LDA predicts that MgZnCu (Imma) (+3.6% uniaxial strain along [100]) (remark: doubtful) has a strain averaged over the two transverse directions of -0.845 %. rigid-ion Morse (force field) gives O$_4$SnTi (Pmn2$_1$) an atomic volume of 11 Å³/atom.